Simulation summary

1. Mg2Ag3Ga8 [C2/m, #12]: r2SCAN ε2 at 0.5 eV excluding the intraband (Drude) term 131, ε2 at 0.75 eV excluding the intraband (Drude) term 83, ε2 at 1 eV excluding the intraband (Drude) term 67, ε2 at 1.25 eV excluding the intraband (Drude) term 55, ε2 at 1.5 eV excluding the intraband (Drude) term 39, ε2 at 2 eV excluding the intraband (Drude) term 29
2. MgAl2B28 [P1, #1]: r2SCAN shifted to the HSE06 gap n (λ = 589 nm, E at 50° to a) 3.15, refractive index for 589 nm light polarised at an angle of 32° to the b-axis 3.17, refractive index at 589 nm at 20° to the c axis 3.19
3. TlMnVSe3 [Cmcm, #63]: r2SCAN barycentre of the filled part of the V 3d band referenced to the Fermi energy -1.72 eV, 4p orbital population per Se atom (occupied states) 4.7, barycentre of the filled part of the Se 4p band referenced to the Fermi energy -2.95 eV
4. Cs2EuCl5 [Pnma, #62]: r2SCAN+rVV10 calculated Eg 0.31 eV
5. GeNb4Te4 [Pbam]: r2SCAN+rVV10 barycentre of the filled part of the Te 5s band referenced to the Fermi energy -11.15 eV, 5p orbital population per Te atom (occupied states) 4.2, barycentre of the filled part of the Te 5p band referenced to the Fermi energy -2.71 eV
6. URu2Rh [P4/mmm, #123]: r2SCAN ε2 at 0.5 eV excluding the intraband (Drude) term 44, ε2 at 0.75 eV excluding the intraband (Drude) term 54, ε2 at 1 eV excluding the intraband (Drude) term 53, ε2 at 1.25 eV excluding the intraband (Drude) term 54, ε2 at 1.5 eV excluding the intraband (Drude) term 44, ε2 at 2 eV excluding the intraband (Drude) term 40
7. Li2GeF6 [P321, #150]: r2SCAN shortest Ge–F bond length 1.80 Å, shortest Li–F bond length 1.94 Å
8. Ba2Zn3Al [Cm, #8]: r2SCAN 5p orbital population per Ba atom (occupied states) 6.0, barycentre of the filled part of the Ba 5p band referenced to the Fermi energy -14.05 eV, 3d orbital population per Zn atom (occupied states) 10, barycentre of the filled part of the Zn 3d band referenced to the Fermi energy -7.28 eV, 3p orbital population per Al atom (occupied states) 3.5, barycentre of the filled part of the Al 3p band referenced to the Fermi energy -1.78 eV
9. LiInBr4 [P-42c, #112]: r2SCAN+rVV10 mean atoms-in-molecules (AIM) charge on Li 0.89 e, mean atoms-in-molecules (AIM) charge on In 1.46 e, mean atoms-in-molecules (AIM) charge on Br -0.59 e
10. Y2CrVO8 [F222]: GW (G₀W₀@HSE06) calculated minimum vertical gap between the valence and conduction bands 2.89 eV, calculated SOC-corrected band gap 2.64 eV, abs(E_VBM↑ − E_VBM↓) 2.00 eV, energy separation between the spin-up and spin-down conduction band minima 0.54 eV, Z_VBM 0.76, quasiparticle weight at the conduction band minimum 0.76
11. Ge8Se7S [P-1, #2]: r2SCAN+rVV10 valence band DOS mass 1.3 m_e, Nv at 300 K 3.7e+19 cm^-3, energy separation ΔE to the next valence band 0.40 eV
12. MgMnHfSe4 [Imma, #74]: r2SCAN cell volume per atom 24.6 Å³ per atom
13. SrZnPuO5 [C2/c]: r2SCAN shifted to the HSE06 gap calculated absorption edge offset above Eg 0.01 eV, direct-transition absorption onset at α = 10 × 10⁴ cm⁻¹ 2.61 eV, coefficient of direct absorption for 589 nm light 0.00 per μm, ideal solar cell efficiency for a 0.5 μm thick absorber with direct absorption only 10.0 %
14. Hf2ZrRhAu2Al3 [Amm2]: r2SCAN λ_dip (reflectance) 510 nm, reflectance at the dip 45 %
15. ErRhGa [Pnma, #62]: r2SCAN elastic constant C11 168 GPa, elastic constant C12 97.0 GPa, elastic constant C13 81.9 GPa, elastic constant C22 156 GPa, elastic constant C23 126 GPa, elastic constant C33 188 GPa
16. BaPd2SnSb [P21/m], 121Sb Mössbauer spectrum: r2SCAN isomeric shift of Sb referred to InSb 0.89 mm/s, eQV_zz(Sb) -3.07 mm/s, electric field gradient Vzz at Sb 7.01 ×10²¹ V/m², asymmetry parameter of the electric field gradient at Sb 0.11
17. Sr5Cu2Zn5 [C2/m]: r2SCAN bare plasma frequency ωpl 3.38 eV, root-mean-square Fermi velocity 4.56 ×10⁵ m/s, interconnect figure of merit ρλ 22.3 ×10⁻¹⁶ Ω m², smallest intraband plasma frequency 2.93 eV, maximum Drude plasma frequency 3.97 eV, ρλ product along the best axis 16.4 ×10⁻¹⁶ Ω m²
18. Ba5Ag2F12 [C2/m, #12]: r2SCAN energy above the hull (EAH) 97 meV/atom, cohesive energy Ec 4.84 eV/atom, density 4.96 g/cm3
19. HfTi2Zn9 [R-3m, #166]: r2SCAN bulk modulus B 118 GPa
20. VAs2O7 [P2_1, #4]: r2SCAN+U electric field gradient Vzz at V 7.64 ×10²¹ V/m², asymmetry parameter of the electric field gradient at V 0.41, magnitude of e²qQ/h at the V site 9.61 MHz, highest nuclear quadrupole resonance frequency of vanadium 2.02 MHz
21. SnSbO4 [I4_1md, #109]: r2SCAN electric field gradient Vzz at Sn -5.54 ×10²¹ V/m², asymmetry parameter of the electric field gradient at Sn 0.77, electric field gradient Vzz at Sb 6.20 ×10²¹ V/m², asymmetry parameter of the electric field gradient at Sb 0.02, magnitude of e²qQ/h at the Sb site 81.3 MHz, highest nuclear quadrupole resonance frequency of antimony 24.4 MHz
22. K4CaU3O12 [Im-3m, #229]: r2SCAN+SOC valence-band spin splitting 0.00 meV, linear-in-k valence-band spin-splitting parameter 0.00 eV Å, conduction-band spin splitting 0.00 meV, conduction-band spin-splitting constant α 0.00 eV Å
23. Cs2Li14Pb3O14 [Immm, #71]: HSE06 calculated Eg 3.39 eV
24. SrGaSbO [P6_3mc, #186]: r2SCAN shifted to the HSE06 gap no(589 nm) 4.03, refractive index nc at 589 nm 2.52
25. SrTeSe2 [Cmc21]: r2SCAN+rVV10 electron effective mass along a 0.25 m_e, electron mass parallel to the c-axis 0.46 m_e, electron mass parallel to the b-axis 3.4 m_e
26. C8H18Cu2I2N2 [P2_1/c, #14]: r2SCAN+rVV10 G-modulus 4.1 GPa, E 10.9 GPa, Poisson's ratio 0.34, density 2.57 g/cm3, K 10.2 GPa, universal anisotropy 3.1
27. CaAgIn4 [Cmcm, #63]: r2SCAN shortest Ag–In bond length 2.80 Å, nearest-neighbour In–In distance 3.04 Å, shortest Ca–In bond length 3.20 Å
28. Sc6Ni5Pt [Cmmm]: r2SCAN (remark: metallic, and in good metals electrons carry most of the heat) B/G 2.49, longitudinal acoustic velocity 5.34 km s⁻¹, transverse acoustic velocity 2.73 km s⁻¹, average elastic wave velocity vm 3.06 km s⁻¹, Debye temperature 361 K, glass limit of κ_lat 0.95 W/(m·K)
29. La2Pt3Ga2 [Cmcm, #63]: r2SCAN 5d orbital population per La atom (occupied states) 2.0, barycentre of the filled part of the La 5d band referenced to the Fermi energy -3.13 eV, 4f orbital population per La atom (occupied states) 0.2, barycentre of the filled part of the La 4f band referenced to the Fermi energy -2.40 eV, 5d orbital population per Pt atom (occupied states) 8.9, barycentre of the filled part of the Pt 5d band referenced to the Fermi energy -3.47 eV
30. Y3PdCd3Ge2 [P-62m, #189]: r2SCAN ratio of absorption cross-section to particle volume for a small sphere suspended in water at wavelengths of 400 to 700 nm 12 μm²/μm³, ratio of absorption cross-section to particle volume for a small sphere suspended in water at wavelengths of 700 to 1350 nm 5.5 μm²/μm³
31. Ba2Eu2BiSbO [I4mm, #107]: r2SCAN+rVV10 ρλ product along the least favorable axis 867 ×10⁻¹⁶ Ω m², spin polarisation of the current -50 %
32. Pt4Cu3 [C2/m, #12]: r2SCAN 5d orbital population per Pt atom (occupied states) 9.1, barycentre of the filled part of the Pt 5d band referenced to the Fermi energy -3.24 eV, 3d orbital population per Cu atom (occupied states) 9.7, barycentre of the filled part of the Cu 3d band referenced to the Fermi energy -2.41 eV